Simulation summary

## ScHfZrZn3 [I4/mmm]
vdW-DF3-opt1 results
remark: doubtful: it includes the strain energy of another functional's geometry
energy of mixing from ScZr2Zn3 and ScHf2Zn3 in the P4/mmm structure: 0.458 meV/atom